Computed values

Hf2TiC3 (space group P-3m1, no. 164), at the lattice parameters of Ta2TiC3; PBEsol; (ρλ)_c: 23.72 10⁻¹⁶ Ω m²
hcp magnesium (space group P6_3/mmc, no. 194); PBE+rVV10L; (ρλ)_c: 9.213 10⁻¹⁶ Ω m²
yttrium nickel borocarbide (space group I4/mmm, no. 139); r²SCAN; (ρλ)_c: 11.45 10⁻¹⁶ Ω m²
hcp lanthanum, at 2 GPa; PBEsol; (ρλ)_c: 6.709 10⁻¹⁶ Ω m²
Ta2TiC3 (space group I4/mmm, no. 139); PBEsol; (ρλ)_c: 8.403 10⁻¹⁶ Ω m²